crystal  symmetry  method  K_0 [GPa]  experiment
Cu₂CdGeS₃Se  #8  DFT (PBEsol)  76  -
Co₈Si  #139  DFT (PBEsol)  240  -
ordered Sn₀.₂₅Ge₁.₇₅Te  #8  r2SCAN+rVV10  36  -
Mg2Ge2SbAs2P  C2  hybrid DFT (HSE06)  59  -
ordered Mg₀.₂₅Cd₀.₇₅S  #215  PET-OMat-S (machine-learned potential)  54  -
Ti₃Co₂Cu  #164  SevenNet-l3i5 (machine-learned potential)  140  -
Hf5Ru4Zn  P4/mmm  MACE-MPA-0 (machine-learned potential)  171  -
Pd₃Ni₂  #15  SevenNet-l3i5 (machine-learned potential)  181  -
Ir₄BiSb₃Se₄  #146  PET-MAD-S 1.6 (machine-learned potential)  119  -
Pt₆Pd₅Ga  #71  PET-OMat-S (machine-learned potential)  200  -
La₂PTe  #59  hybrid DFT (HSE06)  66  -
Ta4NbMo2  Cmmm  PET-MAD-S 1.6 (machine-learned potential)  189  -
zinc sulphide  #21  PET-MAD-S 1.6+D3(BJ) (machine-learned potential)  91  ZnS (cubic, F-43m): bulk modulus 76.5 GPa (single crystal, 293 K, from single-crystal elastic constants)
ordered Ga₀.₅Al₀.₅Se₀.₅S₀.₅  #156  PET-OMAD-S+D3(BJ) (machine-learned potential)  41  -
Co5Al3Ga3  Imm2  MACE-MPA-0 (machine-learned potential)  161  -
MnFe₂PdNi₂  #123  DFT (PBEsol)  183  -
ordered V₃As₀.₂₅P₀.₇₅  #202  SevenNet-0 (machine-learned potential)  180  -
Ta₂Pt₄Ni₃  #12  PET-OMat-S (machine-learned potential)  241  -
ordered In₀.₄Ga₀.₂Al₀.₄As  #5  SevenNet-0 (machine-learned potential)  53  -
Pd₆NiIn₅  #71  DFT (PBEsol)  140  -
ordered Mg₀.₅Zn₀.₅TiO₃  #146  PET-MAD-S 1.6+D3(BJ) (machine-learned potential)  179  -
ordered Rb₁.₅KLi₀.₅Bi  #166  rev-vdW-DF2  11  -
Sc₄Au₃Ge  #166  DFT (PBEsol)  108  -
MnFe₆Co₇  #10  PET-OMat-S (machine-learned potential)  170  -
YScIrNi  #216  DFT (PBEsol)  131  -
Pd₄CuIn  #12  PET-MAD-S 1.6 (machine-learned potential)  141  -
Ga₅Al₂N₇  #44  PET-OMat-S (machine-learned potential)  173  -
Y₃PtIn₃Sn₂  #189  DFT (PBEsol)  74  -
Ir₃Fe₂Ni₂  #63  PET-OMat-S (machine-learned potential)  208  -
Cs4RhO4  C2/m  DFT (PBEsol)  26  -
LiBa3SrB3N6  R-3m  PET-OMAD-S (machine-learned potential)  68  -
ZrPtSi  #189  PET-MAD-S 1.6+D3(BJ) (machine-learned potential)  175  -